Formula & Space group & System & Method & Remark & Result \\
\hline
Si vacancy with added H near the interface of HfO2/SiO2 on Si0.75Ge0.25(001) strained to Si & - & 3.1 Å into the Si0.75Ge0.25 from interface 1, the upper (001) face of Si0.75Ge0.25 against SiO2 & HISS & one site in one model; the defect moves or rebonds away from this site; not checked against measurements & binding energy E$_{b}$ referenced to an isolated H atom, positive for a bound state, with the defect charge unchanged at -2 2.57 eV \\
w-AlN & - & hafnium at the aluminum position, charge -1, spin 1, about Cs symmetry, nucleus: Al with 4 N at 1.84 to 1.91 Å, 5.25 Å from the atom with the most spin & DD-PBE0 on HSE06 geometries & the ground state is unsure & ²⁷Al quadrupolar coupling constant -3.28 MHz; spin-up minus spin-down electron count in the atom's Voronoi cell 0.020 electrons \\
reaction Rh(EtCp)(cod)* + O* → Rh(cod)* + cyclo[C(CH2CH3)(O)CHCHCHCH]* on Rh(111) precovered with 7.6 O per nm² & - & 1.57 nm² cell, cod: 1,5-cyclooctadiene & harmonic transition-state theory on RPBE//rev-vdW-DF2 & includes a transfer of charge that depends on the cell, and is probably overstated; the layer has a lower arrangement that the search missed; the barrier may be too high, as the path starts above the reactants' lowest state; the layer rearranges into a higher form than its reference, and a lower one may exist; the search may have missed a lower arrangement of the layer; the barrier may be too low, as DFT didn't follow the whole path; a lower path may have been missed; DFT didn't follow the whole path; may be too fast, as any rise to the separated fragments isn't counted & log10 of the forward rate constant in s⁻¹ at 200 °C, per site at unit coverages -11.5; log10 of the forward rate constant in s⁻¹ at 300 °C, per site at unit coverages -7.3; log10 of the forward rate constant in s⁻¹ at 400 °C, per site at unit coverages -4.3 \\
β-Si3N4(0001) with 6.0 Si-H and 6.0 NH per nm² & - & etch step (*N)2(*NH)SiH + HF(g) + HF(g) → (*N)(*NH)SiHF + *NH + HF(g) (HF breaking the Si-N back bond (to *N), with a second HF as the proton's relay), 1.50 nm² cell & r²SCAN+rVV10 & not checked against measurements & combined adsorption energy E$_{ads}$ of both molecules in the pre-reaction complex (negative if favourable) -1.05 eV; E(separated products) − E(separated reactants) -0.09 eV; E(separated products) − E(separated reactants) at the best site found -0.52 eV; reaction energy from separated reactants to adsorbed products -0.49 eV \\
Al(CH$_{3}$)$_{2}$Cl* scission to Al(CH$_{3}$)$_{2}$* + Cl* on Al-terminated Al$_{3}$Ti (110) precovered by 10.0 Cl nm⁻² & - & 1.4 nm² cell & rev-vdW-DF2 & this method missed its lab check on clean surfaces' barriers; the surface itself rearranges; the layer rearranges into a lower form than its reference; an adsorbed state may be short-lived; counts from the reactant's rearranged layer; may include a further rebuilding of the surface; the reactant is unbound in this method, so this means little & activation energy (E$_{a}$) relative to the adsorbed reactant state 0.06 eV \\
(101) surface of α-cristobalite SiO$_{2}$ with 4.9 Q³ silanols/nm² & - & band of the bend of OH bonded to B (mixed with the B-O stretch of OH bonded to B; the lower in wavenumber of 2 such; one mode per cell) at the reacting site before the step B-O-H* + HfCl4 → B-O-HfCl3* + HCl (earlier: BCl3 binds at O-H and loses Cl as HCl, then H2O replaces the grafted group's Cl with OH, releasing HCl (twice)), 1.6 nm² cell & rev-vdW-DF2 & not checked against measurements & per-cell infrared absorption intensity for light polarized normal to the surface 14 km/mol \\
gas-phase reaction Mo(MeCp)(CO)(NO) + Si(OH)3(Si(OH)3) → Mo(Si(OH)3)2(MeCp)(CO)(NO) & - & second reactant: a molecular model of an oxygen vacancy, which is an Si-Si bond; surface modeled: silica & ωB97X-D3(BJ) & - & q$_{Hirshfeld}$(Mo) in the product 0.31 e \\
H-decorated N_Si near the interface of SiO$_{2}$ on Si(001), interface model 3 & - & 0.8 Å into the amorphous SiO2 from interface 1 & HSE06 & one site in one model; one charge is only metastable; the passivant doesn't stay bonded at the defect; its rebonding leaves an atom further out short of a bond; its depth differs with its charge; this method missed its lab check & defect level (-1/-2) above E$_{V}$ of silicon 2.24 eV \\
pristine Ta(110) & - & C atom (in C6H18N3Ti; bonded to 3 H and N; C-N 1.44 Å) of the adsorbed product of the step Ti(NMe2)4 → Ti(NMe2)3* + NMe2*, coverage 0.81 per nm² & r²SCAN on r²SCAN+rVV10 geometries & the product may have lower forms; the hole is probably overscreened in this small cell & C Bader charge (core-hole state, incl. hole charge) -0.75 e; Bader electrons gained by the adsorbate upon core-hole creation (overestimates the charge transfer) 0.67 \\
initially bare tetragonal SrTiO3(001), TiO2-ended, after replacing 9.9 O per nm² by S & - & 1.21 nm² cell & HSE06//r²SCAN+rVV10 & a rebuilt layer, which a real surface needn't reach & shift of the vacuum level from the unmodified surface, relative to the potential deep in the slab 0.95 eV \\
2H-MoTe$_{2}$ (P63/mmc) substitutionally doped with iodine to 2.6×10²⁰ cm⁻³ (1% of the tellurium sites) & - & bulk layered crystal, periodic array of neutral dopants, at the undoped r2SCAN+rVV10 lattice, no spin-orbit coupling & r²SCAN on r²SCAN+rVV10 geometries & the same calculation in HSE06 missed its lab check; the sampled k-points may miss some valleys & optical mass m$_{opt}$ with the donors replaced by host atoms and jellium at the same free-electron count 0.569 m0; bare plasma frequency ω$_{p}$ of the dopant-free host with equally many electrons in jellium 0.793 eV \\
hydrogen interstitial near the heterointerface of an amorphous Al$_{2}$O$_{3}$ film on amorphous Si$_{3}$N$_{4}$ & - & 1.1 Å into the amorphous Si3N4 from interface 2, bonded to 1 O at charge +1, bonded to 1 Al + 1 Si at charge -1 & HSE06 & one site in one model; a metastable level; this method missed its lab check & trap energy E$_{T}$ − E$_{V}$ for the 0/-1 transition, with respect to the a-Si$_{3}$N$_{4}$ valence band 1.06 eV; E$_{C}$ − E$_{t}$ (0/-1, a-Si$_{3}$N$_{4}$) 3.38 eV; trap energy E$_{T}$ − E$_{V}$ for the 0/-1 transition, with respect to the a-Al$_{2}$O$_{3}$ valence band 3.20 eV; E$_{C}$ − E$_{t}$ (0/-1, a-Al$_{2}$O$_{3}$) 2.23 eV \\
SnAu & P6$_{3}$/mmc & brittle cleavage parallel to the (10$\bar{1}$0) crystallographic plane, NiAs-type structure, cut between atomic planes 1.26 Å apart, with Sn outermost on both sides & r2SCAN & not checked against measurements & relaxed work of separation W$_{sep}$ in the 1×1 surface cell (both surfaces combined) 1.214 J m⁻²; unrelaxed work of separation (both surfaces combined) 1.302 J m⁻²; theoretical cohesive strength for rigid-block separation 8.66 GPa; opening displacement at peak traction 0.45 Å; ideal work of separation per severed bond (no relaxation) 0.50 eV \\
cyclo[CH$_{2}$CHCHCHCHCHCHCH]* → cyclo[CHCHCHCHCHCHCHCH]* + H* step on η2-CuAl(001) (Al/Cu termination, axes b < c < a) & - & - & rev-vdW-DF2 & - & C–H distance in the transition state, breaking bond 1.57 Å; absolute value of the transition-state imaginary frequency, frozen slab 723 cm⁻¹; net Bader charge on the adsorbate in the activated complex -1.26 e; ZPE difference between transition state and initial state -0.18 eV \\
reaction Al(N(CH3)2)3* → Al(N(CH3)2)2* + N(CH3)2* on Al-terminated RuAl(100) precovered with 2.5 (Cp) per nm² & - & 1.61 nm² cell & r²SCAN+rVV10//rev-vdW-DF2 & the same calculation in rev-vdW-DF2 missed its lab check on clean surfaces' barriers; it binds differently on the clean surface & E$_{TS}$(covered) − E$_{TS}$(clean), both relative to the gas phase 2.20 eV \\
hafnon (HfSiO$_{4}$) & - & defect pair of a silicon-on-hafnium antisite defect and nitrogen at the oxygen position, in its lowest form at each charge & HSE06 & not checked against measurements & E$_{f}$(strained) − E$_{f}$(unstrained) for q = -1 at E$_{F}$ = E$_{VBM}$, hydrostatic ΔV/V$_{0}$ = -1.5% -118 meV; E$_{f}$(strained) − E$_{f}$(unstrained) for q = -1 at E$_{F}$ = E$_{VBM}$, hydrostatic ΔV/V$_{0}$ = +1.5% 78 meV; strain-induced shift in formation energy under -2% in-plane biaxial strain on (001), q = -1, E$_{F}$ = E$_{VBM}$ -615 meV; strain-induced shift in formation energy under +2% in-plane biaxial strain on (001), q = -1, E$_{F}$ = E$_{VBM}$ 348 meV; formation enthalpy change of the defect in charge state -1 with uniaxial loading along [100] to -1% strain, preferred orientation, Fermi energy at the valence-band edge -182 meV; formation enthalpy change of the defect in charge state -1 with uniaxial loading along [100] to +1% strain, preferred orientation, Fermi energy at the valence-band edge 25 meV \\
SiMe3Cl adsorbed on bare rutile GeO2(110) & - & coverage 0.93 per nm², intact & rev-vdW-DF2//r²SCAN+rVV10 & not checked against measurements; depends on the slab's thickness; at best metastable, as a reacted form is lower in r2SCAN+rVV10 & binding energy to the surface (negative if bound) -0.83 eV \\
sixfold-coordinated site on the α-AlF$_{3}$ (01$\bar{1}$2) surface & - & ligand transfer F* + SnCl4 → Cl* + SnFCl3, which hands Cl to a top Al atom (originally bonded to 6 F), 1.92 nm² cell & r²SCAN+rVV10 & the saddle may be that of another motion & ZPE(TS) − ZPE(adsorbed state) -0.04 eV; zero-point correction to the apparent activation barrier, measured from the separated reactants 0.01 eV \\
Al$_{5}$Y$_{3}$O$_{12}$ garnet & - & silver at the aluminum position, on the 16a site with 6 O neighbours at a mean 1.92 Å & HSE06 & - & nearest-neighbour Ag–O distance, charge state -1 2.14 Å; displacement of Ag from the lattice site in charge state -1 0.00 Å; nearest-neighbour Ag–O distance, charge state -2 2.31 Å; displacement of Ag from the lattice site in charge state -2 0.01 Å \\
amorphous oxide of In and Ga in the atomic ratio 1:1 & - & O atom (neighbours Ga at 1.84 Å (which has 4 O), Ga at 1.88 Å (3 O), In at 2.17 Å (6 O); 2.49 Å from the defect) at an O vacancy (charge 0; the missing O was bonded to 1 In and 2 Ga; nearest metals Ga at 1.5 Å, In at 1.6 Å, Ga at 2.6 Å, Ga at 3.3 Å and In at 3.4 Å) & r²SCAN with a full core hole & such values missed their lab check; a learned potential made the glass & ΔE$_{onset}$ (O K-edge XAS, relative to the same atom without the defect) -0.32 eV; O K-edge XANES centroid shift (same atom, with defect minus without) -0.18 eV \\
a-SiOₓ, x = 1.75, with a single Rh interstitial & - & charge -1, Fermi level at mid-gap, mean over cells' lowest sites & r²SCAN+rVV10 on r²SCAN geometries & not checked against measurements; the glass is a bond-switching model & E$_{sol}$ vs. bulk Rh 2.68 eV; E$_{sol}$ (ref. free Rh atom) -3.11 eV \\
Ga–O bond cleavage in GaF$_{2}$(H$_{2}$O)-OGa(OH)$_{2}$(H$_{2}$O) (a cluster model of Ga$_{2}$O$_{3}$) by HF in aqueous solution & - & 3 further explicit waters, etchant at 1 mol/L, a path on which the metal first binds the new group & ωB97M-V/C-PCM//B3LYP-D4 & this method missed its lab check; includes the metal's uptake of water; the metal may hold too few waters; forms with a further bridge, which can be much lower, were left out & Gibbs free energy of association of the separated reactants into the reactant complex at 25 °C -41.4 kJ mol⁻¹; Gibbs energy of activation for TS1 measured from the separated reactants (Ga-F formation and H transfer, 25 °C) -19.3 kJ mol⁻¹; free energy at 25 °C of the intermediate with the bond unbroken and a new non-aqua ligand on the metal centre, relative to the isolated reactants -58.6 kJ mol⁻¹; relative free energy of the product complex (PC) at 25 °C, with the sum of the isolated reactants set to zero -39.8 kJ mol⁻¹ \\
clean GaN(10$\bar{1}$0) apart from one Mg atom occupying the nearest like top-layer site not bonded to the site & - & reaction NH3(g) + CH3* → NH2* + CH4(g) (exchange with a surface group; the molecule's H atom bonds to the surface group's C atom, and the rest of the molecule stays on the surface) at a surface Ga atom, a neighbouring N bears H, 1.32 nm² cell & RPBE//r²SCAN+rVV10 & not checked against measurements & E$_{a}$ from the adsorbed state 1.56 eV; apparent barrier referenced to separated reactants 0.62 eV; barrier for the back reaction of the adsorbed products 1.11 eV \\
reaction of adsorbed MoI$_{2}$ with adsorbed H to form adsorbed MoI and adsorbed HI on the Si-terminated (110) facet of Mo$_{5}$Si$_{3}$ & - & - & harmonic transition-state theory on r²SCAN+rVV10//rev-vdW-DF2 & the same calculation in rev-vdW-DF2 missed its lab check on barriers; the path's real top is probably higher; only an estimate, as no saddle converged & log10 of the forward rate constant in s⁻¹ at 200 °C, per site at unit coverages -17.5; log10 of the forward rate constant in s⁻¹ at 300 °C, per site at unit coverages -12.1; log10 of the forward rate constant in s⁻¹ at 400 °C, per site at unit coverages -8.2; log10(k$_{rev}$/s⁻¹) at 300 °C, per site at unit coverages 11.1 \\